| formula | symmetry | system | theory | remark | net magnetic moment μ [μ_B/atom] |
|---|---|---|---|---|---|
| VSSe | P3m1, no. 156 | - | PBE+D3(BJ) | doubtful | 0.14 |
| BaNiC2O6 | C2/m | - | PBE+U | - | 0.00 |
| ReTaS3Se | P3m1, no. 156 | - | r2SCAN+rVV10 | - | 0.08 |
| Zn3Mn | P6_3/mmc, no. 194 | - | GGA-PBE | - | 0.79 |
| nickel bromide (NiBr2) | - | nanosheet, uniaxial ΔL/L0 = -2% along the in-plane direction orthogonal to a shortest lattice vector | GGA-PBE | - | 0.67 |
| MnN2O6 | Pa-3 | +2% uniaxial strain along [111], other dimensions held | GGA-PBEsol | - | 0.56 |
| VWS3Se | P3m1, no. 156 | -0.8% isotropic strain within the (0001) plane | PBE+D3(BJ) | - | 0.13 |
| FeRuBi2O6 | R3, no. 146 | +1% isotropic strain within the (0001) plane | vdW-DF-cx | - | 0.37 |
| NbCrS4 | Cmmm, no. 65 | uniaxially strained by +2% along [001] | LDA | - | 0.38 |
| NbFePb2O6 | Pmm2, no. 25 | ferromagnetic (001) sheets with alternating magnetization | GGA-PBEsol | - | 0.00 |
| manganese telluride (MnTe) | P6_3/mmc, no. 194 | +1.2% isotropic strain within the (0001) plane | LDA | - | 0.00 |
| FeMgTe2 | P-4m2, no. 115 | - | GGA-PBEsol | not the ground state | 0.99 |
| CrPbSi | C2, no. 5 | - | GGA-PBEsol | - | 0.67 |
| corundum-type manganese(III) oxide | - | - | GGA-PBEsol | not the ground state | 1.24 |
| Ni3Pd3FeMn | P4mm, no. 99 | -1% isotropic strain within the (001) plane | r2SCAN+rVV10 | - | 1.26 |
| Co2Na14O9 | P-3, no. 147 | - | PBE+U | - | 0.24 |
| CsMnSnO4 | Pna21 | - | r²SCAN | - | 0.57 |
| GdIn3Ga6Al | R-3c | - | PBE+U | - | 0.00 |
| CoBi2GeO6 | R3 | - | LDA+U | - | 0.30 |
| V2STe2 | P-6m2, no. 187 | ferromagnetic (11-20) sheets with alternating magnetization | optB86b-vdW | - | 0.00 |
| iron monoantimonide (FeSb) | Cmcm, no. 63 | -1.6% isotropic strain within the (001) plane | GGA-PBEsol | - | 0.00 |
| FeLa2BaO6 | R-3, no. 148 | - | GGA-PBEsol | - | 0.20 |
| PtCoF4 | Cmmm, no. 65 | cell parameters taken from CoNiF4 | PBEsol+U | doubtful: the run may have ended in a false, metastable or unconverged electronic or spin state | 0.17 |
| Mn3La4O10 | I4/mmm, no. 139 | - | r²SCAN | - | 0.77 |